Compound, Space group, System, Theory, Remark, Phonon MFP at 50% thermal conductivity accumulation [nm]
rhombohedral ZnInGaO4, "R3m, #160", "yttrium dopant on an indium site, single-mode relaxation time approximation, ordered lattice, neutral defects, n_def = 1e20 cm⁻³, T = 300 K", PBEsol (partly with r²SCAN force constants) + T-matrix and Boltzmann transport, "the same calculation in r2SCAN missed its lab check; the real, disordered material conducts heat much less well", 150